Calculations on a neutral P atom interacting with a neutral Te atom in vacuum (energies in the center-of-mass system, collision at zero impact parameter, lowest state found) with scalar-relativistic r²SCAN (remark: not checked against measurements) yield a distance of closest approach at 1000 eV of 0.570 angstrom and a distance of closest approach at 3000 eV of 0.3828 angstrom.
With scalar-relativistic ωB97M-V, we obtain for an isolated pair of neutral Ar and W atoms (lowest electronic state found, head-on collision, by centre-of-mass energy) (remark: not checked against measurements; lacks spin-orbit coupling, which matters here) a distance of closest approach at 1 eV of 2.265 angstrom, a distance of closest approach at 3 eV of 1.951 angstrom, a distance of closest approach at 10 eV of 1.656 angstrom, a distance of closest approach at 30 eV of 1.384 angstrom and a distance of closest approach at 100 eV of 1.084 angstrom.
Calculations on a neutral Si atom interacting with a neutral Pd atom in vacuum (energies in the center-of-mass system, collision at zero impact parameter, lowest state found) with scalar-relativistic CCSD(T) (remark: not checked against measurements) yield a distance of closest approach at 3000 eV of 0.3612 angstrom.
With scalar-relativistic PBE0, we obtain for an isolated pair of neutral P and Ga atoms (lowest electronic state found, head-on collision, by centre-of-mass energy) (remark: not checked against measurements) a distance of closest approach at 1 eV of 1.708 angstrom, a distance of closest approach at 3 eV of 1.600 angstrom, a distance of closest approach at 10 eV of 1.414 angstrom, a distance of closest approach at 30 eV of 1.184 angstrom, a distance of closest approach at 100 eV of 0.908 angstrom and a distance of closest approach at 300 eV of 0.694 angstrom.
Calculations on a neutral Mo atom interacting with a neutral Hg atom in vacuum (energies in the center-of-mass system, collision at zero impact parameter, lowest state found) with scalar-relativistic PBE0 (remark: not checked against measurements) yield a distance of closest approach at 1 eV of 2.328 angstrom, a distance of closest approach at 3 eV of 2.119 angstrom, a distance of closest approach at 10 eV of 1.837 angstrom, a distance of closest approach at 30 eV of 1.545 angstrom, a distance of closest approach at 100 eV of 1.231 angstrom and a distance of closest approach at 300 eV of 0.980 angstrom.
Calculations on a neutral Cu atom interacting with a neutral Y atom in vacuum (energies in the center-of-mass system, collision at zero impact parameter, lowest state found) with scalar-relativistic ωB97M-V (remark: not checked against measurements) yield a distance of closest approach at 1 eV of 1.928 angstrom, a distance of closest approach at 3 eV of 1.778 angstrom, a distance of closest approach at 10 eV of 1.531 angstrom, a distance of closest approach at 30 eV of 1.290 angstrom, a distance of closest approach at 100 eV of 1.028 angstrom and a distance of closest approach at 300 eV of 0.807 angstrom.
With scalar-relativistic LDA, we obtain for an isolated pair of neutral Sr and Sn atoms (lowest electronic state found, head-on collision, by centre-of-mass energy) (remark: not checked against measurements) a distance of closest approach at 1 eV of 2.291 angstrom, a distance of closest approach at 3 eV of 2.104 angstrom, a distance of closest approach at 10 eV of 1.813 angstrom, a distance of closest approach at 30 eV of 1.526 angstrom, a distance of closest approach at 100 eV of 1.207 angstrom and a distance of closest approach at 300 eV of 0.937 angstrom.
With scalar-relativistic Hartree-Fock, we obtain for an isolated pair of neutral N and V atoms (lowest electronic state found, head-on collision, by centre-of-mass energy) (remark: not checked against measurements) a distance of closest approach at 3000 eV of 0.2144 angstrom.
With scalar-relativistic Hartree-Fock, we obtain for a neutral Zn atom interacting with a neutral Rh atom in vacuum (energies in the center-of-mass system, collision at zero impact parameter, lowest state found) (remark: not checked against measurements) a distance of closest approach at 1000 eV of 0.613 angstrom and a distance of closest approach at 3000 eV of 0.442 angstrom.
Calculations on a neutral Na atom interacting with a neutral Pb atom in vacuum (energies in the center-of-mass system, collision at zero impact parameter, lowest state found) with scalar-relativistic Hartree-Fock (remark: not checked against measurements) yield a distance of closest approach at 300 eV of 0.794 angstrom, a distance of closest approach at 1000 eV of 0.554 angstrom and a distance of closest approach at 3000 eV of 0.3812 angstrom.
Calculations on a neutral Ca atom interacting with a neutral Sc atom in vacuum (energies in the center-of-mass system, collision at zero impact parameter, lowest state found) with scalar-relativistic PBE0 (remark: not checked against measurements) yield a distance of closest approach at 1000 eV of 0.4804 angstrom and a distance of closest approach at 3000 eV of 0.3165 angstrom.
Calculations on an isolated pair of neutral Tc and I atoms (lowest electronic state found, head-on collision, by centre-of-mass energy) with scalar-relativistic CCSD(T) (remark: not checked against measurements) yield a distance of closest approach at 1000 eV of 0.713 angstrom and a distance of closest approach at 3000 eV of 0.513 angstrom.
With scalar-relativistic Hartree-Fock, we obtain for a neutral Na atom interacting with a neutral Ag atom in vacuum (energies in the center-of-mass system, collision at zero impact parameter, lowest state found) (remark: not checked against measurements) a distance of closest approach at 1000 eV of 0.502 angstrom and a distance of closest approach at 3000 eV of 0.3325 angstrom.
Calculations on a neutral F atom interacting with a neutral Sr atom in vacuum (energies in the center-of-mass system, collision at zero impact parameter, lowest state found) with scalar-relativistic Hartree-Fock (remark: not checked against measurements) yield a distance of closest approach at 1000 eV of 0.4444 angstrom and a distance of closest approach at 3000 eV of 0.2898 angstrom.
Calculations on a neutral F atom interacting with a neutral Hg atom in vacuum (energies in the center-of-mass system, collision at zero impact parameter, lowest state found) with scalar-relativistic Hartree-Fock (remark: not checked against measurements) yield a distance of closest approach at 1 eV of 1.710 angstrom, a distance of closest approach at 3 eV of 1.598 angstrom, a distance of closest approach at 10 eV of 1.416 angstrom, a distance of closest approach at 30 eV of 1.214 angstrom, a distance of closest approach at 100 eV of 0.962 angstrom and a distance of closest approach at 300 eV of 0.733 angstrom.
Calculations on an isolated pair of neutral In and Bi atoms (lowest electronic state found, head-on collision, by centre-of-mass energy) with scalar-relativistic LDA (remark: not checked against measurements; lacks spin-orbit coupling, which matters here) yield a distance of closest approach at 1 eV of 2.079 angstrom, a distance of closest approach at 3 eV of 1.971 angstrom, a distance of closest approach at 10 eV of 1.779 angstrom, a distance of closest approach at 30 eV of 1.551 angstrom and a distance of closest approach at 100 eV of 1.280 angstrom.